Simulation summary

Task: estimate the DFT-r2SCAN result for an O atom (bonded to 1 In, 1 Ga and 1 Zn; 2.52 Å from the defect) at interstitial H (charge +1; as a hydroxyl; nearest metals Zn at 2.3 Å, Zn at 2.3 Å, Zn at 2.5 Å, In at 2.6 Å and Ga at 2.9 Å) in amorphous form of InGaZnO4 (remark: not checked against measurements; a learned potential made the glass; without the cell's charged background, about 0.2 eV higher per unit of positive charge; with the core hole its sign may differ).
Answer: initial-state contribution to the O 1s binding energy shift from the average over O atoms in the defect-free film -0.03 eV and initial-state chemical shift of the O 1s XPS binding energy from the same atom's defect-free value 0.14 eV